compound	case	method	remark	result
amorphous HfO2 with 6.7 OH/nm²	reaction O-H* + HfI4 → O-HfI3* + HI at a full inhibitor layer of bis(dimethylamino)dimethylsilane (bound by SiMe2(NMe2)2 + H* → SiC4H12N* + C2H7N; 1.7 per nm²), less one molecule per cell,, A = 1.19 nm², P = 10 Pa	transition-state theory on r2SCAN+rVV10	not checked against measurements; from a constrained structure, not a true saddle; one patch of a glass that a learned potential made; other bonds change too; the top may be a constrained point on the way into the layer; with estimated vibrations	log10 of the reverse rate constant in s⁻¹ (250 °C) 2.6
methylated amorphous SiO2 as a model for SiOCH, with 2.8 Si–CH3 nm⁻² and 1.4 OH nm⁻²	reaction Mo(PhEt)2 → Mo(PhEt)* + PhEt (Mo(PhEt)2 = bis(ethylbenzene)molybdenum), A = 1.45 nm², P = 10 Pa	transition-state theory on ωB97M-V//r2SCAN+rVV10	not checked against measurements; one patch of a glass that a learned potential made; the slab may have a lower form	Arrhenius activation energy of desorption of the gaseous product (250 °C) 0.70 eV; log10 of the rate constant of desorption of the gaseous product in s⁻¹ (250 °C) 11.0
clean Ru(0001)	reaction [C8H17O3P]H* + Hf(NMe2)4 → [C8H17O3P]Hf(NMe2)3* + HNMe2 (Hf(NMe2)4 = tetrakis(dimethylamido)hafnium) at a full inhibitor layer of octylphosphonic acid (bound by OctPO3H2 → PC8H18O3* + ½ H2; 5.7 per nm²), less one molecule per cell,, A = 1.57 nm², P = 10 Pa	transition-state theory on optB88-vdW//r2SCAN+rVV10	not checked against measurements; a lower path may exist; from a constrained structure, not a true saddle; the reference layer relaxed to a lower form; with estimated vibrations	Arrhenius activation energy of the reaction from the adsorbed state (250 °C) 5.78 eV; log10 of the rate constant of the reaction from the adsorbed state in s⁻¹ (250 °C) -47.0; log10 of the reaction probability per collision (250 °C) -57.5
W(110)-(2×1)-O (0.5 ML, threefold hollow sites)	reaction MoCl5 → MoCl4* + Cl* at a full inhibitor layer of aniline (bound by aniline → C6H6N* + ½ H2; 3.5 per nm²), less one molecule per cell,, 1.70 nm² of surface per supercell	r2SCAN+rVV10	an unconfirmed saddle	Bader charge of the reacting W atom at the transition state 0.55 e; Bader charge of the reacting O atom at the transition state -1.19 e; Bader charge of the reacting Mo atom at the transition state 1.75 e; Bader charge of the reacting Cl atom at the transition state -0.58 e
clean Cu(111)	reaction Si(OH)(OtBu)3 → C12H27O4Si* + H* (by O-H scission; Si(OH)(OtBu)3 = tris(tert-butoxy)(hydroxy)silane) at a full inhibitor layer of butanethiol (bound by BuSH → C4H9S* + ½ H2; 6.1 per nm²), 1.48 nm² of surface per supercell	r2SCAN+rVV10	not checked against measurements; a structure isn't fully relaxed; a surface atom is drawn up, over an unknown barrier; an inhibitor lifts off the surface, over an unknown barrier; from a constrained structure, not a true saddle; includes a rearrangement of the surface	transition-state energy (relative to the separated reactants) 4.39 eV; activation barrier (from the adsorbed state) 4.96 eV; shift of the transition-state energy by the inhibitor (inhibited less uninhibited surface, each at its best site) 4.80 eV
clean (100) surface of TiN	reaction Ru(EtCp)2 → C14H17Ru* + H* (by C-H scission, on the surface's metal atoms; Ru(EtCp)2 = bis(ethylcyclopentadienyl)ruthenium) at a full inhibitor layer of 1-octanethiol (bound by OctSH → C8H17S* + ½ H2; 5.6 per nm²), A = 1.78 nm², P = 10 Pa	transition-state theory on rev-vdW-DF2//r2SCAN+rVV10	not checked against measurements; from a constrained structure, not a true saddle; its electronic state is in doubt; the final products' energy is unknown; with estimated vibrations	log10 of the net rate per site in s⁻¹, ignoring competing reactions (150 °C) -81.5; log10 of the net rate per site in s⁻¹, ignoring competing reactions (250 °C) -66.1; log10 of the net rate per site in s⁻¹, ignoring competing reactions (350 °C) -55.6